| Crystal | Symmetry | System | Theory | Result |
|---|---|---|---|---|
| GaNaTe2 | P-4m2 | -1% equibiaxial strain in (001) | HSE06+BSE | 50th-percentile optical transition energy 4.100 eV |
| RuRh | P-3m1 | - | optB88-vdW | theoretical E$_g$ 0.00 eV |